compound  symmetry  case  theory  remark  net magnetic moment [μB per atom]
CoNi2Pd4Sb  P4/mmm  -  SOGGA11  -  0.45
Fe₆Co₂N  -  (101) thin film, about 8 Å thick (on the ordered crystal's own axes)  HSE06  -  2.43
tetragonal NiBi₂O₆(001) surface  P4₂/mnm  4.9 Å film  r²SCAN  -  0.22
ThCo2P2  P4/nmm  (100) surface, 4.0 Å film  r²SCAN  -  0.00
monoclinic FeTa₂S₆  C2/m  atomically thin sheet, 1 layer  HSE06  -  0.22
La4FeCo3Sn4N4  I-42m  -  SOGGA  -  0.21
orthorhombic CrRu₃Al₂  Cmmm  -  r²SCAN  -  0.18
orthorhombic MnNi₅  Cmmm  -  PBEsol  -  0.99
monoclinic V₂Sn₃Se₁₀  C2/m  -  r²SCAN  -  0.13
triclinic NiCO₅  P1  atomically thin sheet, 1 layer  HSE06  doubtful: the run may have ended in a false, metastable or unconverged electronic or spin state  0.29
cubic VRuIrGa(110) surface  F4̄3m  6.4 Å film  BEEF-vdW  -  0.00
NiCu₂Al₂  -  (0001) thin film, about 10 Å thick (on the ordered crystal's own axes), with Mg for the outermost Al  WC  -  0.00
trigonal FeCoNi₂(112̄0) surface  P3̄m1  7.4 Å film  PBEsol  -  1.43
rhombohedral ZnMoF₆  R3̄  -  r²SCAN  -  0.25
orthorhombic Ti₃Cr₂N₅(001) surface  Immm  7.3 Å film  MS-PBEl  -  0.56
Mn2Ni4Zn3  C2/m  (001) surface, 7.4 Å film  PBEsol  -  0.80
tetragonal Fe₃PtNi₂  P4/mmm  -  HSEsol  -  1.92
HfFe4Ge2  P42/mnm  (100) surface, 3.5 Å film  r2SCAN+rVV10  -  1.38
IrNi3  P4/mmm  (110) surface, 7.3 Å film  r2SCAN+rVV10  -  0.83
tetragonal Ti₄CrPd₃(110) surface  P4/mmm  4.1 Å film  PBEsol  -  0.13
tetragonal Ti₃CrRu₄(110) surface  P4/mmm  8.6 Å film  r²SCAN  -  0.30
monoclinic Fe₂Ir(001) surface  C2/m  17.5 Å film  LDA  -  1.87
rhombohedral Mn₂Fe₅Co(112̄0) surface  R3m  6.0 Å film  PBEsol  doubtful  1.34
tetragonal Ba₂UMnS₂O₄  I4/mmm  -  r²SCAN  -  0.50
cubic ScCoCuIn(110) surface  F4̄3m  6.6 Å film  HSE06  -  0.31
cubic MnCu₂Ga(110) surface  Fm3̄m  8.3 Å film  r²SCAN  -  1.03
monoclinic Cu₄Ni₂SiGeO₁₀  Cm  -  M06-SX  -  0.44
TaPd₆Cu₅  -  (010) thin film, about 12 Å thick ({110} on the underlying tetragonal axes), with Ni for the outermost Cu  HSE06  -  0.17
orthorhombic MnIr₅(010) surface  Cmmm  5.7 Å film  r²SCAN  -  0.41
hexagonal CoV(101̄0) surface  P6₃/mmc  12.2 Å film  PBEsol  -  0.22
orthorhombic Ti₂TaAlIr₄Co₈  Fmm2  -  PBEsol  -  0.16
orthorhombic Fe₄Co₄PtNi  Amm2  -  HSE06  -  2.09